First-principles data

According to r2SCAN+U, Ca₂MnAsO₆ [P2₁/m] has an electrons per atom (filled shells, Mn 3d) of 4.9, a band centre from the valence band top (filled shells, Mn 3d) of -3.38 eV, an electrons per atom (filled shells, As 4s) of 0.6, a band centre from the valence band top (filled shells, As 4s) of -9.78 eV, an electrons per atom (filled shells, As 4p) of 1.2 and a band centre from the valence band top (filled shells, As 4p) of -5.95 eV.
At the r2SCAN+rVV10 level, Rb3KNp2Se6 [C2/m] shows an electrons per atom (filled shells, Rb 4p) of 6.0, a band centre from the valence band top (filled shells, Rb 4p) of -10.67 eV, an electrons per atom (filled shells, K 3p) of 6.0, a band centre from the valence band top (filled shells, K 3p) of -12.75 eV, an electrons per atom (filled shells, Np 6d) of 2.3 and an electrons per atom (filled shells, Np 5f) of 3.9.
At the r²SCAN level, Pd₅Cu₂In [I4/mmm] shows an electrons per atom (filled shells, Pd 4d) of 9.4, a band centre from the Fermi level (filled shells, Pd 4d) of -2.62 eV, an electrons per atom (filled shells, Cu 3d) of 9.8, a band centre from the Fermi level (filled shells, Cu 3d) of -2.17 eV, an electrons per atom (filled shells, In 5s) of 1.1 and a band centre from the Fermi level (filled shells, In 5s) of -6.37 eV.
According to r²SCAN, Ti3InN [Cmmm] has an electrons per atom (filled shells, Ti 3d) of 2.8, a band centre from the Fermi level (filled shells, Ti 3d) of -1.94 eV, an electrons per atom (filled shells, In 5s) of 1.2, a band centre from the Fermi level (filled shells, In 5s) of -6.28 eV, an electrons per atom (filled shells, In 5p) of 2.6 and a band centre from the Fermi level (filled shells, In 5p) of -2.56 eV.
According to r²SCAN, LaScMgSn₂ [I4̄m2] has an electrons per atom (filled shells, Sn 5s) of 1.4, a band centre from the Fermi level (filled shells, Sn 5s) of -7.73 eV, an electrons per atom (filled shells, Sn 5p) of 3.4 and a band centre from the Fermi level (filled shells, Sn 5p) of -2.37 eV.
According to r²SCAN, HfZrTiNi₂Pd₂As₄ [Pm] has an electrons per atom (filled shells, Hf 5d) of 3.2, a band centre from the Fermi level (filled shells, Hf 5d) of -3.21 eV, an electrons per atom (filled shells, Zr 4d) of 3.1, a band centre from the Fermi level (filled shells, Zr 4d) of -2.95 eV, an electrons per atom (filled shells, Ti 3d) of 2.9 and a band centre from the Fermi level (filled shells, Ti 3d) of -2.33 eV.
According to r²SCAN, Rb₃PO₄·7H₂O [P2₁] has an electrons per atom (filled shells, O 2p) of 5.1 and a band centre from the valence band top (filled shells, O 2p) of -3.07 eV.
According to r²SCAN, Ca₂La₃Pd₂ [C2/m] has an electrons per atom (filled shells, La 5d) of 2.3, a band centre from the Fermi level (filled shells, La 5d) of -1.47 eV, an electrons per atom (filled shells, La 4f) of 0.1, a band centre from the Fermi level (filled shells, La 4f) of -1.99 eV, an electrons per atom (filled shells, Pd 4d) of 9.3 and a band centre from the Fermi level (filled shells, Pd 4d) of -3.48 eV.
At the r²SCAN level, YbAu₂Si₂ [I4/mmm] shows an electrons per atom (filled shells, Yb 5d) of 2.0, a band centre from the Fermi level (filled shells, Yb 5d) of -4.24 eV, an electrons per atom (filled shells, Yb 4f) of 13.7, a band centre from the Fermi level (filled shells, Yb 4f) of -0.36 eV, an electrons per atom (filled shells, Au 5d) of 9.6 and a band centre from the Fermi level (filled shells, Au 5d) of -5.68 eV.
According to r²SCAN, SrCaAu [Pnma] has an electrons per atom (filled shells, Au 5d) of 9.9 and a band centre from the Fermi level (filled shells, Au 5d) of -4.75 eV.
At the r2SCAN+U level, Li₂MnCr(PO₄)₂ [P2₁/m] shows an electrons per atom (filled shells, Mn 3d) of 5.2, a band centre from the valence band top (filled shells, Mn 3d) of -3.72 eV, an electrons per atom (filled shells, Cr 3d) of 4.4, a band centre from the valence band top (filled shells, Cr 3d) of -1.80 eV, an electrons per atom (filled shells, P 3p) of 1.1 and a band centre from the valence band top (filled shells, P 3p) of -8.06 eV.
At the r²SCAN level, CaO shows an electrons per atom (filled shells, O 2p) of 5.4 and a band centre from the valence band top (filled shells, O 2p) of -1.08 eV.
According to r²SCAN, V₂FeRh₅ [Pbam] has an electrons per atom (filled shells, V 3d) of 3.8, a band centre from the Fermi level (filled shells, V 3d) of -2.41 eV, an electrons per atom (filled shells, Fe 3d) of 6.5, a band centre from the Fermi level (filled shells, Fe 3d) of -3.13 eV, an electrons per atom (filled shells, Rh 4d) of 8.2 and a band centre from the Fermi level (filled shells, Rh 4d) of -3.19 eV.
According to r²SCAN, CaRu₂B₂ [C2/c] has an electrons per atom (filled shells, Ru 4d) of 7.4, a band centre from the Fermi level (filled shells, Ru 4d) of -2.93 eV, an electrons per atom (filled shells, B 2p) of 2.4 and a band centre from the Fermi level (filled shells, B 2p) of -3.65 eV.
According to r²SCAN, Y2Ir2Ga3 [C2/m] has an electrons per atom (filled shells, Y 4d) of 2.0, a band centre from the Fermi level (filled shells, Y 4d) of -2.77 eV, an electrons per atom (filled shells, Ir 5d) of 8.1, a band centre from the Fermi level (filled shells, Ir 5d) of -2.88 eV, an electrons per atom (filled shells, Ga 4s) of 1.1 and a band centre from the Fermi level (filled shells, Ga 4s) of -7.02 eV.
At the r²SCAN level, TaFe₄Ru [F4̄3m] shows an electrons per atom (filled shells, Ta 5d) of 4.0, a band centre from the Fermi level (filled shells, Ta 5d) of -2.79 eV, an electrons per atom (filled shells, Fe 3d) of 6.7, a band centre from the Fermi level (filled shells, Fe 3d) of -2.80 eV, an electrons per atom (filled shells, Ru 4d) of 7.3 and a band centre from the Fermi level (filled shells, Ru 4d) of -2.66 eV.